Simulation summary

rev-vdW-DF2 gives the band of the symmetric C-H stretch of CH3 bonded to C (mixed with the symmetric C-H stretch of CH2 bonded to two C; one mode per cell) at the reacting site after the step O-H* + Si(nPr)Cl3 → O-Si(nPr)Cl2* + HCl on hydroxylated monoclinic HfO2(-111), with 2.3 terminal OH and 2.3 bridging OH per nm² (1.3 nm² cell) (remark: not checked against measurements; the product may have lower forms) an IR intensity per cell from the dynamic dipole normal to the surface of 5.3 km/mol. r²SCAN+rVV10 gives the etch step (*Si)3SiBr + Br(g) → (*Si)2SiBr2 + *Si• (Br• breaking the Si-Si back bond) on Si(111), with one Br on each top Si atom (1.15 nm² cell) (remark: not checked against measurements; the product isn't quite the equation's; without the halogen atom's spin-orbit coupling) a best-site reaction energy, ΔEr, with the separated reactants as the zero of energy of 1.42 eV. HSE06 on r²SCAN geometries gives an O atom (bonded to 1 In and 2 Ga; 3.47 Å from the defect) at interstitial H (charge -1; as a hydroxyl; nearest metals Ga at 2.6 Å, Ga at 2.6 Å, Ga at 2.8 Å, Ga at 3.4 Å and Zn at 3.4 Å) in a-InGaZnO (In:Ga:Zn = 2:3:1) (remark: such values missed their lab check; a learned potential made the glass; it may ionize in a larger cell; metals trap two of the electrons, and in HSE06 such forms are almost never as stable as charge +1) a ¹⁷O QCC (C_Q) of 5.33 MHz. DD-r²SCAN gives the hydrogen–scandium complex (H_i–Sc_Hf) in ordered Hf0.5Zr0.5O2 (Pc, No. 7) (N↑ − N↓ equivalent to 1 μB at q = +1 and 0 μB at q = 0, higher-lying local minimum at q = +1) (remark: from an extrapolated curve; such values missed their lab check) a Franck–Condon relaxation energy in charge state +1 after a vertical transition from charge state 0 of 1.19 eV and a Huang–Rhys factor S for relaxation in charge state +1 from the geometry of charge state 0 of 31. DD-PBE0 on HSE06 geometries gives Hf on Al's site next to Hf on Al's site in theta-Al2O3 (C2/m) (charge +1, spin 1/2, on the Al site with 6 O at a mean 1.93 Å and the Al site with 6 O at a mean 1.93 Å, about Cs symmetry, nucleus: O with 2 Al at 1.79 to 1.94 Å and 2 Hf at 2.15 to 2.16 Å, 2.15 Å from the atom with the most spin) an isotropic ¹⁷O HFCC of 2.29 MHz, a ¹⁷O anisotropic hfi parameter (A∥ − a)/2 of -4.50 MHz, a ¹⁷O quadrupole coupling constant of -1.75 MHz and a net spin within the atom's Voronoi cell of 0.066 electrons. r²SCAN with a full core hole gives an O atom (neighbours Ga at 1.90 Å (which has 4 O), Ga at 1.93 Å (4 O), Ga at 2.21 Å (5 O), In at 2.22 Å (6 O)) in a-InGaZnO (In:Ga:Zn = 3:2:1) (quenched, defect-free, sample ID 4, 1 eV broadening applied, energy calibrant: measured ZnO peak) (remark: not checked against measurements; a learned potential made the glass) an O K-edge absorption cross section at the 1st of 2 peaks of 1.27 Mb and a σ_peak (O K-edge, 2nd of 2 peaks) of 0.65 Mb. HSE06 ΔSCF gives a Ga atom (bonded to 3 O at 2.00 to 2.21 Å; 1.8 Å from the defect's centre; 0.9 Å into the amorphous Al2O3 from the interface) at an O vacancy (charge 0; 1.9 Å into the amorphous Al2O3 from the interface) in a stack of bilayer of a-Al2O3 on top of a-InGa3Zn2O8 (remark: atoms' shifts narrowly missed their lab check; one small model of the interface; includes this model's interface dipole) a Ga 2p core-electron binding energy shift (ΔCEBE), zeroed at the interior average of the amorphous InGa3Zn2O8 film without the defect of -0.53 eV. DD-PBE0 on HSE06 geometries predicts that W on Ga's site in zinc-blende GaP (F-43m) (charge +1, spin 1, about Td symmetry, nucleus: P with 1 W at 2.36 Å and 3 Ga at 2.40 Å, 2.36 Å from the atom with the most spin, mean of 4 alike) has a net spin within the atom's Voronoi cell of 0.030 electrons. HSE06 gives the complex formed by hydrogen in an interstitial position and vanadium incorporated on the silicon sublattice in 4H-silicon carbide (P63mc, No. 186) (4H polytype, charge 0, spin 1, on the quasi-cubic site of Si, about Cs symmetry, nucleus: V with 1 H at 1.74 Å and 5 C at 1.97 to 2.54 Å, part of the defect and with the most spin) (remark: not checked against measurements) a ⁵¹V quadrupolar coupling constant of -4.87 MHz and an asymmetry parameter η of 0.44. rev-vdW-DF2//r²SCAN+rVV10 gives the removal of one surface atom as NbO2(g) on initially clean Nb(110) after adsorption of 26.1 O atoms per nm² (A = 0.92 nm² per surface cell) (remark: not checked against measurements; a rebuilt layer, which a real surface needn't reach; an upper bound) an energy cost of removal at the easiest site found, with any ligands abstracted from the surface of 9.82 eV. r²SCAN+rVV10 gives the etch step *Zr + *OH + HF(g) + H2O(g) → *Zr-F + H2O(g) + H2O(g) (HF turning OH into H2O, with H2O as the proton's relay) on hydroxylated monoclinic ZrO2(001) slab with 7.5 bridging OH per square nanometre (1.07 nm² slab model) a newly formed Zr–F bond distance in the product state of 2.00 angstrom. r²SCAN gives vacancy-assisted beryllium migration in niobium disilicide (NbSi2) (P6222, No. 180) (occupying the Si lattice site, associated with a missing Si atom) a Bader charge of Be in the lowest-energy configuration of 0.98 e, a Be magnetic moment in the lowest-energy configuration of 0 Bohr magnetons, a ΔV_rel (ground state) of -2.9 Å^3, a minimum Be-Si distance in the ground state of 2.46 angstrom and a minimum Be-Nb distance in the ground state of 2.62 angstrom. RPBE predicts that a single Zr atom adsorbed on Al(100) (remark: the same calculation in r2SCAN+rVV10 missed its lab check on metal adatoms) has an adatom adsorption energy, E_ads = E(slab+atom) − E(slab) − E(atom) of -4.530 eV. r²SCAN on HSE06 geometries gives the copper–tin complex (Cu_i–Sn_Si) in low quartz (silica) (charge +2, spin 1/2, about C1 symmetry, nucleus: Sn with 4 O at 1.86 to 2.00 Å, part of the defect, 2.98 Å from the atom with the most spin) (remark: the isotropic part lacks core polarization) an a_iso(¹¹⁹Sn) of 48.4 MHz and an anisotropic ¹¹⁹Sn hyperfine coupling constant b (A∥ = a + 2b) of -2.23 MHz. r²SCAN ΔSCF on r²SCAN+rVV10 geometries gives a surface Ge atom (bonded to 3 Ge, and to Hf of the adsorbate; 0.5 Å below the adsorbate-free surface's top heavy atom) beside intact adsorbed HfI4 on bare Ge(100) p(2×2) surface with tilted dimers (surface coverage 0.78 nm⁻²) (remark: its lab check passed, but had no case like this; a 3p hole stands in for the 3d one) a binding energy Eb of the germanium 3d5/2 level with respect to the vacuum level of the surface without adsorbates (calibrated to one measured line) of 33.55 eV, a XPS chemical shift of Ge 3d5/2 from the substrate component of -0.25 eV, an initial-state term of ΔEB(Ge 3d5/2) relative to the substrate line of -0.23 eV and a final-state contribution to the Ge 3d5/2 core-level shift relative to the substrate peak of -0.02 eV. HISS predicts that iron incorporated on the lanthanum sublattice (Fe_La) in hexagonal lanthana (M_tot = 5 μ_B at q = +4, M_tot = 4 μ_B at q = +3) (remark: the same atoms are lower as another defect; may be a broken-symmetry spin state) has a generalised configuration coordinate offset ΔQ between the +4 and +3 charge states of 3.05 amu^½ Å and a peak atomic displacement for the +4/+3 charge-state pair of 0.38 angstrom. LAK on r²SCAN geometries predicts that an In atom (bonded to 6 O; 3.14 Å from the defect) at an O vacancy holding one H (charge +1; as H on metal; the missing O was bonded to 2 In and 2 Zn; nearest metals Zn at 1.8 Å, In at 2.0 Å, In at 2.5 Å, Zn at 2.7 Å and In at 3.5 Å) in a-InGaZnO (In:Ga:Zn = 2:1:3) (remark: such values missed their lab check, which had only other elements; a learned potential made the glass; the sign means little, as η is near 1) has a ¹¹⁵In quadrupolar coupling constant C_Q of -117 MHz. RPBE//rev-vdW-DF2 gives Ni(CO)4 adsorbed on Ni-terminated δ-Ni2Si(100) (axes b < a < c) precovered with 13.4 Si per nm² (1.05 nm² cell) (remark: the same calculation in rev-vdW-DF2 missed its lab check on clean surfaces; the surface itself rearranges; an adsorbed state may be short-lived; it may split as it lands) a ΔΔE_ads vs. clean surface (positive = weaker binding) of 1.20 eV. ωB97M-V/C-PCM//B3LYP-D4 predicts that the Ge-Ge bond scission of the Ge model cluster GeH(GeH3)(OH)-GeH3 by HF in the presence of H3O⁺ in water (associative route in 1 M pre-associated etchant with 3 extra explicit solvent waters) (remark: this method missed its lab check) has a Gibbs free energy of the reactant complex relative to the separated reactants at 25 °C of 20.3 kJ mol⁻¹, a Gibbs free energy of the first transition state (Ge-F bond formation and H transfer) relative to the separated reactants at 25 °C of 22.6 kJ mol⁻¹, a Gibbs free energy of the first intermediate (adduct) relative to the separated reactants at 25 °C of 10.5 kJ mol⁻¹, a relative Gibbs energy of TS2 (Ge-Ge cleavage, 25 °C, separated reactants = 0) of 169.4 kJ mol⁻¹, a Gibbs free energy of the second intermediate (bond cleaved, new group on the central atom) relative to the separated reactants at 25 °C of 158.7 kJ mol⁻¹ and a Gibbs energy ΔG of the post-reactive complex relative to the reactants at infinite separation (25 °C) of 2.2 kJ mol⁻¹. r²SCAN+rVV10 gives a polar Pca2_1 HfO2(001) slab between the (0001) faces of two ruthenium electrodes shorted together (hcp ruthenium constrained to the film's in-plane cell, film 8 cationic layers thick, one domain, sharp interfaces, polarization defined against the cubic fluorite parent) (remark: this method missed its lab check; the electrode is strained by up to 6.4%; includes any change in the interface's bonding) a change in the interfacial barrier EC − EF on ferroelectric switching (P away from minus toward the electrode) of -0.50 eV and an effective screening length of the metal–ferroelectric interface of -0.037 angstrom. binary-encounter-Bethe (BEB) theory on Hartree-Fock orbitals with an ωB97M-V threshold predicts that gaseous PMe2(SiMe3) (name: dimethyl(trimethylsilyl)phosphine) (remark: not checked against measurements) has a peak position of the electron-impact ionization cross section of 68 eV. r²SCAN gives interstitial O in Al8SbAs7 (F-43m) (an ordered alloy) a Bader charge of the O atom in charge state +1 of -1.56 e, a Bader charge of the O atom in charge state -1 of -1.81 e and a Bader charge of the O atom in charge state -2 of -1.80 e. r²SCAN+rVV10 predicts that a neutral Se atom on Ge's site in Ge(001)-(2×1)-H surface (lateral cell area of 1.28 nm²) has an average length of the Se–host bonds at a top-layer site lacking its H of 2.53 angstrom. r²SCAN gives an O atom (bonded to 3 In; 3.51 Å from the defect) at an O vacancy holding one H (charge -1; as H on metal; the missing O was bonded to 3 In; nearest metals In at 1.9 Å, In at 2.0 Å, In at 3.4 Å, In at 3.5 Å and Zn at 3.5 Å) in amorphous indium-zinc oxide (5:1 In:Zn) (remark: such values missed their lab check; a learned potential made the glass; it may ionize in a larger cell; metals trap two of the electrons, and in HSE06 such forms are almost never as stable as charge +1) a ¹⁷O QCC (C_Q) of 2.96 MHz and an electric field gradient asymmetry parameter of 0.35.